Calculated properties

Compound, Space group, Method, Result
rhombohedral Ag2Cu3, R-3m, r2SCAN, lattice parameter along the a axis 2.734 Å; length of lattice vector c 32.40 Å; density 9.654 g/cm^3; mean nearest-neighbour (NN) spacing 2.586 Å; smallest interatomic separation 2.497 Å
hexagonal Zn3Se2Te, P63mc, BEEF-vdW, G_H 23.33 GPa; E_VRH 60.17 GPa; C11 80.51 GPa; C12 34.79 GPa